Computed values

At the PBEsol ΔSCF on r2SCAN+rVV10 geometries level, a Zr atom (in C9H17N2O3Zr; bonded to 2 N and 3 C, and to 2 O of the surface) of the adsorbed product of the step O-Zr(C5H5)(NMe2)2* + O3 → O-Zr(NMe2)2(C5H5O3)* (earlier: ZrCp(NMe2)3 binds at O-H and loses NMe2 as HNMe2) on hydroxylated monoclinic ZrO2(-111) surface (4.5 bridging OH/nm²) (adsorbed at an areal density of 0.75/nm²) (remark: its lab check passed, but had no case like this; the product may have lower forms; less sure for a transition metal in a compound) shows a Zr 3d5/2 core-level shift with respect to the substrate line of -0.73 eV.